DFT results

compound & system & functional & remark & log_10 k(300 °C) for barrier crossing by the adsorbed reactant (k in s⁻¹) & log_10 k(400 °C) for barrier crossing by the adsorbed reactant (k in s⁻¹) \\
\hline
α-cristobalite SiO2(101) with 4.9 single silanols per nm² & reaction Ge-O-H* + GaMe3 → Ge-O-GaMe2* + CH4 (next cycle's ligand exchange; following O-H* + GeCl4 → O-GeCl3* + HCl and then O-GeCl3* + H2O → O-GeCl2(OH)* + HCl and then O-GeCl2(OH)* + H2O → O-GeCl(OH)2* + HCl and then O-GeCl(OH)2* + H2O → O-Ge(OH)3* + HCl; the grafted Ge is bonded to one O of the surface), 1.63 nm² cell & transition-state theory on rev-vdW-DF2//r2SCAN+rVV10 & r2SCAN+rVV10 missed its lab check on barriers & 7.6 & 8.4 \\